A Zn atom (bonded to 4 O at 1.89 to 2.14 Å) in amorphous InGaZnO4 of low density (5.24 g/cm³) (defect-free, quenched sample 6) was studied in LAK on r2SCAN geometries (remark: such values missed their lab check; a learned potential made the glass), where its zinc-67 quadrupolar coupling C_Q equals 26.8 MHz.